Computed values

1. tetragonal (P4mm) PbZr0.5Ti0.5O3(001) sandwiched between short-circuited Pd(001) electrodes, 17 cation planes thick, ending in (Zr,Ti)O2, ordered alloy, fcc Pd strained to fit the film, abrupt single-domain model, at the interface that the polarization points away from: r2SCAN+rVV10 (remark: not checked against measurements) number of contacts from film Ti to electrode Pd, normalized by interface area 12.6 per nm², length of the shortest contact between titanium in the film and palladium in the electrode 3.14 Å, mean contact distance between the film's titanium and the electrode's palladium atoms 3.14 Å